Simulation summary

At the PBE+D3(BJ) level, trigonal Ta₂Mo₂SSe₇ [P3m1] shows an electronic DOS in a window of about ±0.4 eV centered on the Fermi energy of 0.370 states/eV per atom.
According to LDA, Cr3Si-type Mo₃Os has an electronic DOS in a window of about ±0.4 eV centered on the Fermi energy of 0.963 states/eV per atom.
At the PBEsol level, Si4C3Sn [P3m1] shows an electronic DOS in a window of about ±0.4 eV centered on the Fermi energy of 0.136 states/eV per atom.
According to PW91, the Pb_Sn defect in β-Sn (Pb doping level: 3.12%) has an electronic DOS in a window of about ±0.4 eV centered on the Fermi energy of 0.545 states/eV per atom.
According to LAK, orthorhombic Co₅NiP₃ [Amm2] has an electronic DOS in a window of about ±0.4 eV centered on the Fermi energy of 0.482 states/eV per atom, a DOS spin polarization near EF of -13.75 % and a maximum local spin moment of 1.372 μB.
At the RPBE level, F substituting for N in rock-salt ZrN [Fm-3m] (1 in 16) shows an electronic DOS in a window of about ±0.4 eV centered on the Fermi energy of 0.326 states/eV per atom.
At the LDA level, P substituting for S in NbWS2Te2 [P-6m2] (25% P) shows an electronic DOS in a window of about ±0.4 eV centered on the Fermi energy of 0.672 states/eV per atom.
According to r2SCAN, the neutral V_O defect in rock salt CdO (simulation box of 32 atoms) has an electronic DOS in a window of about ±0.4 eV centered on the Fermi energy of 0.022 states/eV per atom.
At the PW91 level, the O_N defect (site 5 of 6) in orthorhombic HfZr₃Ti₂N₆ [Amm2] (O doping level: 16.7%) shows an electronic DOS in a window of about ±0.4 eV centered on the Fermi energy of 0.384 states/eV per atom.
At the LDA level, the neutral V_Ti defect in Ti₂CS MAX phase (simulation box of 32 atoms) shows an electronic DOS in a window of about ±0.4 eV centered on the Fermi energy of 0.343 states/eV per atom.
According to PBEsol, tetragonal HfC [I4/mmm] ((001) biaxial strain, ε∥ = +0.5%) (remark: doubtful) has an electronic DOS in a window of about ±0.4 eV centered on the Fermi energy of 0.142 states/eV per atom.
At the PBE level, orthorhombic Hf₄CN₂ [Cmme] shows an electronic DOS in a window of about ±0.4 eV centered on the Fermi energy of 0.462 states/eV per atom.
According to r2SCAN, cubic NiPdCo₄S₈ [F4̄3m] has an electronic DOS in a window of about ±0.4 eV centered on the Fermi energy of 0.527 states/eV per atom and an alloy formation enthalpy from the I41/amd parent compounds NiCo₂S₄ and PdCo₂S₄ of 7.787 meV per atom.
According to PBE, the Cd_In defect in cubic InBi [F4̄3m] (1 of 16 replaced) has an electronic DOS in a window of about ±0.4 eV centered on the Fermi energy of 0.179 states/eV per atom.
At the PBEsol level, LiZr2Sb3 [P-4m2] shows an electronic DOS in a window of about ±0.4 eV centered on the Fermi energy of 0.541 states/eV per atom.
At the LAK level, hexagonal Nb₂MoN₃ [P6̄m2] shows an electronic DOS in a window of about ±0.4 eV centered on the Fermi energy of 0.301 states/eV per atom.
At the LDA level, cubic Si₄Ge₃C [P4̄3m] shows an electronic DOS in a window of about ±0.4 eV centered on the Fermi energy of 0.078 states/eV per atom, a highest zone-center phonon frequency of the computed cell of 580.3 cm-1 and an alloy formation enthalpy from the F4̄3m parent compounds SiGe and SiC of 265.3 meV per atom.
At the PBEsol level, the neutral V_Al defect (site 2 of 4) in rhombohedral Al₄HfZrC₅ [R3m] (simulation box of 33 atoms) (remark: doubtful) shows an electronic DOS in a window of about ±0.4 eV centered on the Fermi energy of 0.289 states/eV per atom.
According to PBE, F substituting for C (next to 3 Nb and 3 Ti) in Ti3NbAl2C2 [P3m1] (1 in 8) has an electronic DOS in a window of about ±0.4 eV centered on the Fermi energy of 0.439 states/eV per atom.
According to TPSS, the neutral Si_Ge defect in tetragonal Si₃CGe₂ [I4̄m2] (simulation box of 30 atoms) has an electronic DOS in a window of about ±0.4 eV centered on the Fermi energy of 0.066 states/eV per atom.
At the PBE level, the neutral V_Ni defect (site 1 of 2) in orthorhombic CoNi₄Si₁₀ [Immm] (simulation box of 30 atoms) shows an electronic DOS in a window of about ±0.4 eV centered on the Fermi energy of 0.278 states/eV per atom.
At the PBEsol level, CdZrNi2In [Cmmm] shows an electronic DOS in a window of about ±0.4 eV centered on the Fermi energy of 0.617 states/eV per atom.
At the r2SCAN+D4 level, Al [R-3m] shows an electronic DOS in a window of about ±0.4 eV centered on the Fermi energy of 0.203 states/eV per atom.
At the PBEsol level, the Al_Pt defect in tetragonal FePtNi₆ [P4/mmm] (1 of 4 replaced) shows an electronic DOS in a window of about ±0.4 eV centered on the Fermi energy of 1.131 states/eV per atom, a DOS spin polarization near EF of -45.85 %, a net spin magnetisation per cell of 25.19 μB and a maximum local spin moment of 2.835 μB.
According to PBE, a neutral C-on-N antisite in NbWCN [Pmm2] (32-atom cell) has an electronic DOS in a window of about ±0.4 eV centered on the Fermi energy of 0.163 states/eV per atom.
According to LDA, the Sb_Si defect (site 11 of 13) in monoclinic Si₁₃C₃ [Pm] (Sb doping level: 7.69%) has an electronic DOS in a window of about ±0.4 eV centered on the Fermi energy of 0.205 states/eV per atom.
According to PBE, W4CrN5 [Amm2] has an electronic DOS in a window of about ±0.4 eV centered on the Fermi energy of 0.588 states/eV per atom.
At the SCAN level, a neutral Ti vacancy in TiOsP [P31m] (27-atom cell) shows an electronic DOS in a window of about ±0.4 eV centered on the Fermi energy of 0.384 states/eV per atom.
According to AM05, the W_Ta defect in rhombohedral VTaC₂ [R3̄m] (1 of 7 replaced) has an electronic DOS in a window of about ±0.4 eV centered on the Fermi energy of 0.420 states/eV per atom.
According to r2SCAN, the neutral V_N defect (site 6 of 7) in triclinic Hf₇ZrCN₇ [P1] (simulation box of 32 atoms) has an electronic DOS in a window of about ±0.4 eV centered on the Fermi energy of 0.239 states/eV per atom.
At the r2SCAN+SOC level, a neutral W vacancy in Ta2WC3 [P21/m] (24-atom cell) shows an electronic DOS in a window of about ±0.4 eV centered on the Fermi energy of 0.278 states/eV per atom.
At the PBE+D3(BJ) level, P substituting for S (site 2 of 3) in ZrGeS3Se [P3m1] (8.33% P) shows an electronic DOS in a window of about ±0.4 eV centered on the Fermi energy of 0.238 states/eV per atom.